Within r²SCAN+rVV10, the 99Ru nuclear gamma resonance (NGR) spectrum of trigonal CsNiRuBr6 in P312 is found to have a δ(Ru) relative to metallic Ru of -0.69 mm/s, a Mössbauer quadrupole coupling of ruthenium of -1.41 mm/s, a principal component of the electric field gradient at the ruthenium site of -18.2 ×10²¹ V/m² and a (Vxx − Vyy)/Vzz at the Ru site of 0.38.
Within r²SCAN, the 99Ru nuclear gamma resonance (NGR) spectrum of cubic Ta6NiRu in Pm-3 is found to have a δ(Ru) relative to metallic Ru of 0.14 mm/s and a Mössbauer quadrupole coupling of ruthenium of 0.00 mm/s.